crystal; system; method; remark; net growth per cycle (GPC) of Ru at 200 °C [atoms/nm²]; net growth per cycle (GPC) of Ru at 300 °C [atoms/nm²]; net growth per cycle (GPC) of Ru at 400 °C [atoms/nm²]
Ru(dmpd)2/purge/O₂/purge cycle for thermal ALD of Ru on Ru(101̄5); doses: 10 Pa for 2 s then 100 Pa for 10 s, with 5 s purges, dmpd: 2,4-dimethylpentadienyl; a mean-field microkinetic model on r²SCAN+rVV10//rev-vdW-DF2 (worse than guessing on published processes); "this model missed its lab check; every site acts as a step edge in the model; the precursor already loosens a ligand as it lands; the model has no sink for the precursor's carbon, so any that stays limits growth; saturation is unsure, as dense layers rebuild the surface; self-limited growth"; 4.3; 3.9; 3.1